Computed values

indium(III) nitride(11-20) surface, 9.0 Å thick
functional: HSEsol
valence band maximum below the vacuum level: 6.02 eV

orthorhombic ordered Ga0.5Al0.5As(100) surface (space group No. 31), 8.0 Å thick
functional: HSE06@PBE
valence band maximum below the vacuum level: 5.56 eV

cubic caesium hexafluoronickelate(IV) (space group No. 225), (110) facet, 6.2 Å thick
functional: PBE
valence band maximum below the vacuum level: 7.11 eV

Bi2OSe2, freestanding sheet
functional: HSE06@PBE
valence band maximum below the vacuum level: 5.60 eV

monoclinic AlIn2PAs2(010) surface (space group No. 8), 8.3 Å thick
functional: LDA
valence band maximum below the vacuum level: 5.37 eV

BeGeAs2 (space group P3m1), (11-20) surface, 7.6 Å film
functional: PBEsol
valence band maximum below the vacuum level: 5.24 eV

2H-copper(I) gallium oxide(10-10) surface, 5.1 Å thick
functional: B3LYP+D4
valence band maximum below the vacuum level: 5.86 eV

orthorhombic ordered InTe0.5S0.5(100) surface (space group No. 31), 8.4 Å thick
functional: PBEsol
valence band maximum below the vacuum level: 5.40 eV

AlSe (space group C2/m), sheet, 5 layers
functional: rev-vdW-DF2
valence band maximum below the vacuum level: 5.09 eV

trigonal ordered In0.5Ga0.5P(11-20) surface (space group No. 156), 8.0 Å thick
functional: HSE06@PBE
valence band maximum below the vacuum level: 5.82 eV

monoclinic GaBiO3(001) surface (space group No. 12), 20.7 Å thick
functional: PBE
valence band maximum below the vacuum level: 5.03 eV

hexagonal LuYO3(11-20) surface (space group No. 194), 5.5 Å thick
functional: PBEsol
valence band maximum below the vacuum level: 4.17 eV